First-principles data

hybrid DFT (HSE06) predicts that Re on Sn's site in rutile SnO2 [P42/mnm] (in its lowest form at each charge) (remark: the supercell may bias an open shell's anisotropy; not checked against measurements) has a minimum principal component of the elastic dipole tensor, charge state +1, Fermi level at the valence band maximum (positive for expansion) of -7.9 eV, a middle principal elastic dipole moment at charge +1, Fermi level at VBM (sign convention: positive expands the crystal) of -5.5 eV and a largest principal value of the elastic dipole tensor in charge state +1 with the Fermi level at the VBM (positive for lattice expansion) of -2.4 eV.
DFT (LDA) gives (Sr, Sn)-codoped w-GaN with Sr on 12.5% and Sn on 12.5% of cation sites (stress-free, one quasi-random Ga36Sr6Sn6N48 cell, lowest unconstrained path found for polarization reversal in 48 formula units) (remark: not checked against measurements) a polarization reversal barrier of 76.5 meV per formula unit.
harmonic transition-state theory on r2SCAN+rVV10//rev-vdW-DF2 predicts that the reaction Ru(dmbd)(CO)3* + O* → Ru(CH3C(CH2)C(CH2)CH2)(CO)3* + OH* on Ru(10-15) precovered with 5.9 O per nm² (1.69 nm² cell, dmbd: 2,3-dimethylbutadiene) (remark: the same calculation in rev-vdW-DF2 missed its lab check on clean surfaces' barriers; the search may have missed a lower arrangement of the layer; may be too fast, as any rise to the separated fragments isn't counted) has a log10 of the forward reaction rate per site in s⁻¹ at unit coverages and 200 °C of -2.7, a log10 of the forward reaction rate per site in s⁻¹ at unit coverages and 300 °C of 0.0 and a log10 of the forward reaction rate per site in s⁻¹ at unit coverages and 400 °C of 1.9.
r2SCAN+rVV10 predicts that one N2 molecule in amorphous Y2Si2O7 network (at one cell's lowest site, centred 2.23 Å from the nearest atom of the undisturbed glass, closest contact N to O 2.57 Å, at rest) (remark: a learned potential made the glass; bonds of the glass change) has a highest harmonic frequency of the guest (host atoms fixed) of 2450 cm-1, a 2nd highest guest harmonic frequency in the frozen-host approximation of 310 cm-1, a 3rd highest harmonic vibrational wavenumber of the guest in the rigid glass of 250 cm-1, a 4th highest harmonic vibrational wavenumber of the guest in the rigid glass of 220 cm-1, a 5th highest harmonic vibrational wavenumber of the guest in the rigid glass of 180 cm-1 and a 6th highest harmonic vibrational wavenumber of the guest in the rigid glass of 150 cm-1.
rev-vdW-DF2 with HSE06 band edges predicts that F_Se in MgZn7Se8 [F-43m, cubic] (an ordered alloy, on the 16e site with 3 Zn + 1 Mg neighbours at a mean 2.47 Å, with the pure elements as reservoirs) (remark: not checked against measurements) has a formation energy with the Fermi level at midgap of -1.86 eV and a most stable charge state with the Fermi level at midgap of 1 e.
DFT-PBEsol predicts that the band of the antisymmetric C-H stretch of CH3 bonded to S (2 modes per cell) at the reacting site after the step OH* + MeSO3H → O3SMe* + H2O on hydroxylated m-HfO2(-111) with 2.3 terminal and 2.3 bridging OH groups per nm² (1.3 nm² cell) (remark: not checked against measurements; the product may have lower forms; rough, from few k-points) has an infrared intensity per cell, sum of the two in-plane polarizations of 1.4 km/mol.
rev-vdW-DF2 predicts that the Ru(CO)2 adsorbate on the Al/Ru-terminated RuAl(110) facet has a net atoms-in-molecules (AIM) charge of the adsorbate of -1.80 e, an adsorbate-induced work function change, one adsorbate per 1.01 nm² of 0.28 eV and a highest unscaled harmonic adsorbate frequency ω_max of 1436 cm-1.
DFT-PBEsol predicts that the band of the O-H stretch of weakly hydrogen-bonded OH bonded to Ga (one mode per cell) at the reacting site after the step O-H* + MoO2Cl2 → O-MoO2Cl* + HCl on GaAs(110) surface with each top-layer Ga capped by one OH and each top-layer As by one H (1.4 nm² cell) (remark: not checked against measurements; the product may have lower forms) has an infrared intensity I⊥ (per cell, field perpendicular to the surface plane) of 0.0 km/mol.
r2SCAN on r2SCAN+rVV10 geometries predicts that an O atom (bonded to C; O-C 1.14 Å; one of 3 alike) of intact adsorbed Mo(CO)6 on bare Pt(111) (coverage 0.94 per nm²) (remark: at best metastable, as a reacted form is lower) has a Q_Bader of O (ground state) of -1.11 e.
r2SCAN+rVV10 predicts that the band of the rock of CH3 bonded to Si (the highest in wavenumber of 3 such; one mode per cell) at the reacting site after the step O-H* + O-SiMe2(NMe2)* → (O)2SiMe2* + HNMe2 (earlier: SiMe2(NMe2)2 binds at O-H and loses NMe2 as HNMe2) on hydroxylated α-Al2O3(0001), with 15.3 bridging OH per nm² (1.4 nm² cell) (remark: not checked against measurements; the product may have lower forms) has an infrared intensity I⊥ (per cell, field perpendicular to the surface plane) of 0.0 km/mol.
harmonic transition-state theory on r2SCAN+rVV10//rev-vdW-DF2 gives the dissociation of adsorbed Mo(CH2CHCH2)4 into adsorbed Mo(CH2CHCH2)3(CH2CHCH) and H on H-precovered Mo(110) (11.4 H atoms per nm²) (1.75 nm² cell) (remark: the same calculation in rev-vdW-DF2 missed its lab check on clean surfaces' barriers; may be too fast, as any rise to the separated fragments isn't counted) a log10 of the forward rate constant in s⁻¹ at 200 °C of 8.1, a log10 of the forward rate constant in s⁻¹ at 300 °C of 8.9 and a log10 of the forward rate constant in s⁻¹ at 400 °C of 9.4.
HSE06 on r2SCAN geometries predicts that an O atom (bonded to 2 In and 2 Zn at 1.92 to 2.10 Å) in In-Zn-O in the amorphous phase (In:Zn at. ratio 1:3) (defect-free, quenched sample 5) (remark: such values missed their lab check; a learned potential made the glass) has a ¹⁷O quadrupolar coupling constant C_Q of 2.03 MHz.
r2SCAN + transition-state theory with a kT/h prefactor gives a germanium dangling bond with three silicon neighbors near the interface between SiO2 and relaxed Si0.75Ge0.25(001) (0.5 Å into the Si0.75Ge0.25 from interface 2, total charge 0, reaction: Ge• + H2O → Ge-OH + H) (remark: one path at one site in one model; the released atom ends up bonded, not free; not checked against measurements) a log10 of the reverse-reaction rate per second with zero-point vibrational energy correction, 125 °C of 5.3 and a log10 of the reverse-reaction rate per second with zero-point vibrational energy correction, 400 °C of 8.7.
LC-ωPBE-D3(BJ)/SMD//B3LYP-D4 gives attack by two HF(aq) on the SiN_x model cluster Si(NH2)2(OH)-N(SiH3)2 with rupture of the Si–N bond (3 further explicit waters, etchant at 1 mol/L, its parts already together, an alternative to the lowest path found, associative path) (remark: this method missed its lab check; the vibrations don't confirm a saddle; ωB97M-V's Si-N barriers are far below those from measured etch rates) a Gibbs free energy barrier at 25 °C (largest rise from the reactants or any preceding minimum) of 82.4 kJ mol⁻¹.
DFT (r2SCAN) gives yttrium oxide [Ia-3, cubic] (bixbyite-type structure, in tension along [100], other stresses relaxed) a lowest zone-centre optical phonon frequency at 12.5% tensile strain, negative if imaginary of 2.80 THz and a lowest zone-centre optical phonon frequency at 17.5% tensile strain, negative if imaginary of 1.61 THz.
PBEsol on HSE06 geometries predicts that Pt_C in carbon [Fd-3m, cubic] (charge +1, spin 1/2, about C3v symmetry, nucleus: C with 3 C at 1.50 Å and 1 Pt at 1.86 Å, with the most spin) has a ¹³C isotropic hyperfine parameter a_iso of 34.3 MHz, a dipolar ¹³C hyperfine coupling constant T (A∥ = a_iso + 2T) of 40.1 MHz and a N↑ − N↓ in the atom's Voronoi cell of 0.314 electrons.
harmonic transition-state theory on optB88-vdW//rev-vdW-DF2 gives the elementary step Ir(CH2CHCH2)(CO)3* + O* ⟶ Ir(CH2CCH2)(CO)3* + OH* on O-precovered Ir(211) at 7.7 O per nm² (1.82 nm² cell) (remark: the same calculation in rev-vdW-DF2 missed its lab check on clean surfaces' barriers; an adsorbed state may be short-lived; it may split as it lands; the barrier may be too high, as the path starts above the reactants' lowest state; may be too fast, as any rise to the separated fragments isn't counted) a log10 of the forward reaction rate per site in s⁻¹ at unit coverages and 200 °C of -7.9, a log10 of the forward reaction rate per site in s⁻¹ at unit coverages and 300 °C of -4.4 and a log10 of the forward reaction rate per site in s⁻¹ at unit coverages and 400 °C of -1.9.
DFT (r2SCAN) gives diffusion of the interstitial N along the coincidence interface of tetragonal MoSi2(110) with N-terminated wurtzite AlN(000-1) (matched at 4:9 surface cells, rotated by 0.1°, AlN strained by -2.8% and -3.1%) (remark: this method missed its lab check; an idealized interface) a migration barrier along [-111] of 1.35 eV, an Ea for in-plane migration perpendicular to [-111] of 1.35 eV, an excess migration barrier over bulk for the easiest direction of 0.39 eV and a migration barrier in the easiest direction minus the bulk's, plus the segregation energy of -3.49 eV.
transition-state theory on RPBE with r2SCAN+rVV10's prefactor gives a P monomer on Au(100) (remark: the same calculation in r2SCAN+rVV10 missed its lab check on barriers) a rate constant k_hop(25 °C) per path, easiest direction of 0.0052 s⁻¹, a rate constant k_hop(100 °C) per path, easiest direction of 5.0 s⁻¹, a rate constant k_hop(250 °C) per path, easiest direction of 13000 s⁻¹ and a rate constant k_hop(400 °C) per path, easiest direction of 970000 s⁻¹.
RPBE//rev-vdW-DF2 predicts that the reaction AlH(EtCp)* → Al(EtCp)* + H* on Al-terminated Ni2Al3(10-11) has a barrier height from the adsorbed reactant to the transition state of 0.02 eV.
DFT (r2SCAN) predicts that P on In's site near the interface of Al2O3 on In-terminated InP(001) (3.0 Å into the InP from interface 1, the upper cation-terminated (001) face of InP against Al2O3, at a site bonded to 4 P) (remark: one site in one model; one charge is only metastable; includes a wider rearrangement of the stack; not converged with the cell's size; the same calculation in HSE06 missed its lab check) has a Fermi level position above the InP VBM where the stable charge state changes between +1 and 0 of -0.03 eV.
PW6B95-D3(BJ)//ωB97X-D3(BJ) gives the gas-phase oxidative addition Ir(EtCp) + GeH4 → IrH(EtCp)(GeH3) (remark: the same calculation in ωB97M-V missed its lab check on transition metals' reaction enthalpies; strong spin-orbit coupling is left out) a heat of reaction ΔH at 298 K of -303.7 kJ mol⁻¹.
PBEsol ΔSCF on HSE06 geometries gives an O atom (bonded to 3 Al at 1.80 to 1.91 Å; 1.9 Å from the defect's centre; 5.2 Å into the amorphous Al2O3 from the interface) at an O vacancy with added 2 F (charge 0; 5.6 Å into the amorphous Al2O3 from the interface) in a stack of amorphous Al2O3 film on amorphous InGaZnO4 (remark: atoms' shifts narrowly missed their lab check; one small model of the interface) an O 1s XPS peak shift toward higher binding energy from the average position inside the amorphous Al2O3 before the defect is introduced of 0.59 eV, an initial-state component of the O 1s binding-energy shift, referenced to the average peak position inside the pristine a-Al2O3 of 0.58 eV and a final-state relaxation component of the oxygen 1s photoemission shift from the average line inside the amorphous Al2O3 before the defect is introduced of 0.01 eV.
optB88-vdW//rev-vdW-DF2 gives an adlayer of Al(CH3) on Al-terminated D023-ZrAl3(110) (1.47 nm² cell) (remark: not checked against measurements) an average formation energy per adsorbate with respect to solid Al, CH4 gas and H2 gas, 10.9 adsorbates/nm² of 0.43 eV.
B3LYP-D4/C-PCM with 12 explicit outer waters predicts that the aqueous [Fe(C2H3O2)(OH)(H2O)4] complex (octahedral, quintet, ligand bound by 1 carboxyl O; ligand, in any protonation state: acetate) (remark: a structure keeps a stray imaginary mode) has an avg. d(Fe–O_carboxyl) of 2.137 Å, a mean Fe–O(hydroxido) bond length of 2.008 Å, an average iron–water bond length of 2.252 Å, a hydrogen-bond number NHB (donor: solute, acceptor: outer waters) of 8 and a number of H-bonds accepted by the solute from the outer waters of 8.
PBEsol ΔSCF on r2SCAN geometries predicts that a nearest-neighbor O_P–Be_In pair in zinc-blende indium phosphide [F-43m, cubic] (charge +2, atom: O with 1 Be at 1.50 Å and 1 P at 1.61 Å, part of the defect) (remark: such values missed their lab check; one k-point can split like atoms by about 0.3 eV) has an O 1s core-level shift with respect to O_P in the +1 charge state of 0.79 eV.
PBEsol on HSE06 geometries predicts that Mn on La's site in hexagonal La2O3 [P-3m1] (charge -1, spin 5/2, about C3v symmetry, nucleus: Mn with 4 O at 2.08 to 2.15 Å, part of the defect and with the most spin) (remark: transition-metal guests' couplings missed their lab check; the orbital term is left out, and may be large) has a ⁵⁵Mn Fermi contact parameter of -82.8 MHz and a ⁵⁵Mn dipolar HFC constant (A∥ − A_iso)/2 of -0.84 MHz.
HSE06 on r2SCAN+rVV10 geometries predicts that ZrO2:(Al,V) in the polar Pca2₁ phase, on 3.12% and 3.12% of cation sites respectively (stress-free, one quasi-random Zr30AlVO64 cell) (remark: not checked against measurements) has a calculated electronic band gap (counting any defect levels) of 3.20 eV.
binary-encounter-Bethe (BEB) theory on G0W0 levels//ωB97X-D3(BJ) gives gaseous Al(MeCp)Me (name: methyl(methylcyclopentadienyl)aluminium) (remark: this method missed its lab check) a total electron-impact ionization cross section at the peak of 22.1 Å².
r2SCAN ΔSCF gives an O atom (neighbours Ga at 1.82 Å (which has 4 O), Ga at 1.89 Å (4 O), In at 2.12 Å (6 O); 2.58 Å from the defect) at interstitial H (charge -1; as H on metal; nearest metals Ga at 1.7 Å, Zn at 1.7 Å, Zn at 2.7 Å, Ga at 3.3 Å and Ga at 3.3 Å) in amorphous form of InGaZnO4 (remark: not checked against measurements; a learned potential made the glass; usually not the lowest form at this charge; includes a lasting rearrangement of the glass; without the cell's charged background, about 0.2 eV higher per unit of positive charge) a ΔEB(O 1s) with respect to the pristine-film O average of -0.14 eV.
r2SCAN+rVV10 predicts that the band of the bend of OH bonded to Si (mixed with the motion of the slab's own bonds; Si-O stretch of OH bonded to Si; 9 modes per cell) on Si(111), with one OH on each top Si atom (1.2 nm² cell) (remark: an idealized termination) has a harmonic wavenumber of the lowest mode in the band of 905 cm-1 and a harmonic vibrational frequency of the band's highest mode of 943 cm-1.
DFT (r2SCAN) gives an O atom (bonded to 1 In, 1 Ga and 1 Zn; 3.61 Å from the defect) at interstitial H (charge -1; as a hydroxyl; nearest metals Ga at 2.2 Å, Zn at 2.4 Å, Zn at 2.5 Å, Ga at 2.5 Å and Zn at 2.6 Å) in a-InGaZnO (In:Ga:Zn = 1:2:1) (remark: not checked against measurements; a learned potential made the glass; metals trap two of the electrons, and in HSE06 such forms are almost never as stable as charge +1; includes a lasting rearrangement of the glass; without the cell's charged background, about 0.2 eV higher per unit of positive charge; with the core hole its sign may differ) an initial-state O 1s core-level binding energy shift relative to the O average in the defect-free film of -0.43 eV and an initial-state ΔBE(O 1s) vs. the same atom without the defect of -0.10 eV.